First-principles data

* LiAlGe6 in P-1, (12-1) facet: r2SCAN+rVV10 E_surf 1.15 J/m²
* W2Si3O12 in R-3c, (11-20) facet: r2SCAN meta-GGA E_surf 1.08 J/m²
* Be2ZrGeN4 in I-42m, (001) surface: r2SCAN meta-GGA E_surf 1.73 J/m²
* CH2BN in Pmm2, (133) facet: r2SCAN+rVV10 (remark: may be polar) E_surf 2.06 J/m²
* monoclinic zirconium molybdate in C2/c, (001) facet: r2SCAN meta-GGA E_surf 0.56 J/m²
* MgCdS2 in R3m, (02-21) facet: r2SCAN+rVV10 E_surf 0.73 J/m²
* CsRbHf6O13 in Cm, (310) facet: r2SCAN meta-GGA (remark: may be polar) E_surf 1.15 J/m²
* Fe2AlGe2 in P-4c2, (001) facet: r2SCAN meta-GGA E_surf 1.12 J/m²
* K2Na2ZnAs2 in R-3m, (11-20) surface: r2SCAN+rVV10 E_surf 0.40 J/m²
* K4PtHf4O12 in P-3m1, (01-12) facet: r2SCAN meta-GGA E_surf 1.02 J/m²
* Nb3Cu in P4/nmm, (110) facet: r2SCAN meta-GGA E_surf 2.16 J/m²
* Cs2Te3 in Cmc2_1, (131) facet: r2SCAN+rVV10 E_surf 0.29 J/m²